Computed values

| crystal | space group | case | theory | remark | defect formation energy at mid-gap [eV] |
|---|---|---|---|---|---|
| BaGe2 | Pnma | Ba vacancy, site 4c at 0.01 0.25 0.19, in the growth that favours it most | r2SCAN with HSE06 band edges | further charges may be stable | 1.79 |
| Ga2TeSe2 | I41md | Se-on-Te antisite, at the chemical potential limit most favorable to the defect | r2SCAN+rVV10 with HSE06 band edges | further charges may be stable | 0.18 |
| magnesium zinc sulfide MgZn4S5 | P3m1 | Zn vacancy, growth environment in which the defect forms most readily, lattice site 1b (1/3, 2/3, 0.7) | r2SCAN with HSE06 band edges | - | 1.19 |
| GeSb4Se7 | P-3m1 | Se vacancy, Wyckoff position 2d (1/3, 2/3, 0.65), most favorable growth conditions for the defect | r2SCAN+rVV10 with HSE06 band edges | further charges may be stable | 1.00 |
| lithium tantalum oxide LiTa3O8 | C2/c | substitutional Cl on the O site, 8f site at (0.15, 0.05, 0.06), most favorable growth conditions for the defect | r2SCAN with HSE06 band edges | - | -0.19 |
| orthorhombic ZnGeN2 | Pna21 | Cr on Zn's site, in equilibrium with the phases into which the crystal would decompose | r2SCAN with HSE06 band edges | - | 1.32 |
| HgCd3Te4 | I-42m | Li on Hg's site, in the growth that favours it most | r2SCAN+rVV10 with HSE06 band edges | - | 0.24 |
| indium(III) phosphide | - | substitutional Mg on the In site, at the chemical potential limit most favorable to the defect | r2SCAN+rVV10 with HSE06 band edges | - | 0.52 |